We ran HSE06//r2SCAN+rVV10 on β-Si₃N₄(0001) with 6.0 OH and 6.0 NH per nm², after F-for-OH exchange at 4.0 per nm² (1.50 nm² surface cell) (remark: the starting surface has a lower form) and found that its E_HOMO of the slab's top half (vs. vacuum level) is -7.06 eV and its conduction band edge of the slab's upper half on the absolute (vacuum) scale is -1.00 eV.